DFT results

crystal & system & theory & remark & electron optical effective mass [m0] & unscreened free-carrier plasma energy [eV] \\
\hline
BP (space group F-43m) doped with Si to 2.7×10²¹ cm⁻³ (6.25% substitution of B) & periodic array of neutral dopants, at the undoped r2SCAN lattice, no spin-orbit coupling & DFT-r2SCAN & the same calculation in HSE06 missed its lab check & 0.446 & 2.88 \\